r2SCAN meta-GGA predicts that SrH2GeO2BrCl (Cm) has a volume of 17.0 Å³/atom.

PET-OMat-S (machine-learned potential) gives rhombohedral ordered Mg0.5Zn0.5Se (R3m) (remark: without LO-TO splitting) an ω_max(Γ) of 282 cm^-1.

r2SCAN meta-GGA gives Ga3AlAs2Sb2 (P3m1) (remark: without LO-TO splitting) an ω_max(Γ) of 354 cm^-1.

PET-MAD-S 1.6 (machine-learned potential) predicts that rhombohedral NaBiSeTe (R3m) has a formation energy per atom of -0.75 eV/atom.

r2SCAN meta-GGA gives tetragonal CaIr2SiGe (I4mm) (+1% isotropic strain within the (100) plane) a volume of 17.5 Å³/atom.

r2SCAN meta-GGA gives tetragonal B2NP (P-4m2) a hole effective mass (harmonic mean over directions) of 0.276 mₑ.

r2SCAN+D3(BJ)-ATM gives trigonal ordered TiMoS2.5Te1.5 (P3m1) ([1-100] axis strained uniaxially by +0.75%) a density of states within about 0.4 eV of the Fermi energy of 0.392 states/eV per atom, an E_strained − E_unstrained of 0.274 meV per atom and a uniaxial stress (tension positive) of 0.688 GPa.

HSE06 hybrid DFT predicts that monoclinic Ag2HgSiSeTe3 (Cm) has a frequency of the lowest Γ-point optical mode (negative values denote imaginary frequencies) of 24.29 cm^-1.

Stillinger-Weber (force field) predicts that orthorhombic ordered Hg0.5Zn0.5S (Pna21) (+1% isotropic strain within the (001) plane) has a frequency of the lowest Γ-point optical mode (negative values denote imaginary frequencies) of 55.62 cm^-1.

PET-OMat-S (machine-learned potential) gives monoclinic Cd4MgZnSe5Te (Cm) (-1% isotropic strain within the (001) plane) a frequency of the lowest Γ-point optical mode (negative values denote imaginary frequencies) of 34.65 cm^-1.

GGA-PBEsol predicts that monoclinic Sr2Sb2O5 (C2/m) has a formation energy per atom of -1.95 eV/atom.

mBEEF gives Rh2NiAl3 (P4/mmm) a density of states within about 0.2 eV of the Fermi energy of 0.384 states/eV per atom.

optB88-vdW predicts that rhombohedral TaV2N3 (R32) has a formation energy per atom of -1.35 eV/atom.

optB86b-vdW gives TaGe (I41/amd) a volume of 16.8 Å³/atom.

r2SCAN+rVV10 gives HgGeS (P3m1) (-2.4% biaxial strain in the (0001) plane) a frequency of the lowest Γ-point optical mode (negative values denote imaginary frequencies) of 19.40 cm^-1.

r2SCAN meta-GGA predicts that tetragonal AuIn3P2Te2 (P-4m2) has a frequency of the lowest Γ-point optical mode (negative values denote imaginary frequencies) of 12.20 cm^-1.